Computed values

Li2Hf2IrPtAlSn (Cc) by DFT (r2SCAN) -> atomic volume 16.1 A^3/atom
MnFeF5 (Immm, orthorhombic) by r²SCAN+U -> calculated E_g (direct) 2.17 eV
Pd5Hg8Te2 (P-4m2, tetragonal) by r²SCAN+rVV10 -> G-modulus 19 GPa, E-modulus 54 GPa
AlTiSe3 (P21/m) by HSE06+D3 -> calculated bandgap 0.79 eV
IrCuSi2 (Pmn21, orthorhombic) by DFT (r2SCAN) -> magnetization M 0.00 μ_B/atom
CuNiHfO4 (P1) by r²SCAN+U -> maximum magnetic moment on an individual atom 1.68 μB, saturation magnetisation μ_0M_s 0.00 T, FM stabilisation energy against the most favourable competing order -40 meV per magnetic atom
ErH2(BH4) (Pban, orthorhombic) by HSE06+D3 (remark: 4f levels left out) -> calculated bandgap 0.89 eV
BiSi2Se6 (P21) by r²SCAN+rVV10 -> formation energy from the elements -0.43 eV per atom
Ca2NbMoO6 (P21/c, monoclinic), (010)-oriented surface by DFT (r2SCAN) -> surface energy σ 1.48 J/m^2
CsScGeSe4 (I-4, tetragonal), gap: G0W0, wavelength: 589, thickness: 500 by r²SCAN with independent particles and G0W0's gap, where absorption reaches 1 per μm (remark: by direct transitions alone, 0.17 eV above the indirect gap) -> photon energy at which the absorption coefficient reaches 1 μm⁻¹ 4.04 eV
Fe2Ru3RhSn2 (P-4m2) by DFT (r2SCAN) -> mass per unit volume 10.56 g/cm^3, decomposition energy ΔE_d (compound minus competing phases) -11 meV atom⁻¹, cohesive energy E_c 5.22 eV per atom, N(E_F) 0.20 per eV per atom
NbOBr2F (Imm2, orthorhombic) by hybrid DFT (HSE06) -> calculated bandgap 2.39 eV